Computed values

orthorhombic La3Zn4Al4 (Immm) | r²SCAN | compression modulus 69 GPa
BaMn2Ru4O11 (C2/c) | r2SCAN+U | compression modulus 162 GPa
tetragonal Fe2ZnGa (P4/mmm) | r²SCAN | compression modulus 139 GPa
monoclinic Co3(P2O7)2 (P21/c) | r2SCAN+U | compression modulus 68 GPa
triclinic SrV4O10 (P-1) | r2SCAN+U | compression modulus 100 GPa
Cd4GeSe6 (Cc) | r2SCAN+rVV10 | compression modulus 38 GPa
Bi2Ge2Se5 (P-3m1) | r2SCAN+rVV10 | compression modulus 40 GPa
tetragonal La2Pd5Ge (I4mm) | r²SCAN | compression modulus 78 GPa
monoclinic Hf2Sb3Te (Cm) | r2SCAN+rVV10 | compression modulus 85 GPa
La2Zn4AlGe3 (P-4m2) | r²SCAN | compression modulus 79 GPa
YbFe4Ge2 (P42/mnm) | r²SCAN | compression modulus 112 GPa
hexagonal Ni5Ir (P-62m) | r²SCAN | compression modulus 241 GPa
orthorhombic BaNiF4 (Cmc21) | r2SCAN+U | compression modulus 63 GPa
orthorhombic CsPbPO4 (Pnma) | r²SCAN | compression modulus 28 GPa
ZrPtGe (Pnma) | r²SCAN | compression modulus 182 GPa
Nb3WSe2S6 (Imm2) | r2SCAN+rVV10 | compression modulus 51 GPa